First-principles data

HfMoZrTi2N5 (No. 8) by PET-OMAD-S (machine-learned potential) (remark: doubtful: the cell and its end members may not have kept one structure) => ΔE_mix vs. C2/m Hf2ZrTi2N5 and C2/m Mo2ZrTi2N5 1.759 meV/atom